Calculated properties

orthorhombic Na₂MgCl₄ in Pbam, orthorhombic / r2SCAN / elastic constant (C44) 18.9 GPa / elastic constant (C55) 11.5 GPa / elastic constant (C66) 15.5 GPa
RbTl2MoCl8 in P2/m / r2SCAN+U+rVV10 / band centre from the valence band top (filled shells, Mo 4d) -3.24 eV / electrons per atom (filled shells, Cl 3p) 5.4 / band centre from the valence band top (filled shells, Cl 3p) -2.72 eV
BaHf4Se8 in R-3m / r2SCAN+rVV10 / interband ε2 (3 eV) 4.9 / interband ε2 (5 eV) 5.5
cubic WMoMn₄ in F4̄3m, cubic / r2SCAN / electrons per atom (filled shells, W 5d) 5.1 / band centre from the Fermi level (filled shells, W 5d) -2.28 eV / electrons per atom (filled shells, Mo 4d) 5.4 / band centre from the Fermi level (filled shells, Mo 4d) -2.24 eV / electrons per atom (filled shells, Mn 3d) 5.7 / band centre from the Fermi level (filled shells, Mn 3d) -2.91 eV
orthorhombic Ca₃MgGa in Cmcm, orthorhombic / r2SCAN / absorption of a small sphere in water (400 to 700 nm) 33 μm²/μm³ / absorption of a small sphere in water (700 to 1350 nm) 5.5 μm²/μm³
monoclinic SrPdO(AsO₄) in C2/c, monoclinic / r2SCAN / energy above hull 71 meV/atom / cohesive energy 4.53 eV/atom / density 5.13 g/cm³
trigonal Li₂BaCaP₂ in P3̄m1, trigonal / r2SCAN with spin–orbit coupling / valence spin splitting 0.00 meV / valence spin splitting coefficient α 0.00 eV Å / conduction spin splitting 0.00 meV / conduction spin splitting coefficient α 0.00 eV Å
trigonal BaHgNiF₆ in P3̄1c, trigonal / r2SCAN+U / electron effective mass 0.75 electron masses
ScZrTi2Bi2 in I4mm / r2SCAN / quadrupole coupling size (Zr) 30.1 MHz / highest NQR line (Zr) 9.02 MHz / field gradient Vzz (Ti) -2.93 ×10²¹ V/m² / field gradient's asymmetry (Ti) 0.17 / quadrupole coupling size (Ti) 17.5 MHz / highest NQR line (Ti) 3.74 MHz
trigonal SrMgAu₂Zn₂ in P3̄m1, trigonal / r2SCAN / bulk modulus 66 GPa
trigonal CaPdAsO₆ in P312, trigonal / r2SCAN / mean Bader basin volume (Ca) 12.2 Å³ / mean Bader basin volume (Pd) 10.7 Å³ / mean Bader basin volume (As) 5.8 Å³ / mean Bader basin volume (O) 13.4 Å³
trigonal caesium hexafluorozirconate in P3̄m1, trigonal / r2SCAN / bulk over shear modulus 2.04 / longitudinal sound speed 3.05 km/s / transverse sound speed 1.66 km/s / mean sound speed 1.85 km/s / Debye temperature 205 K / minimum lattice thermal conductivity 0.49 W/(m K)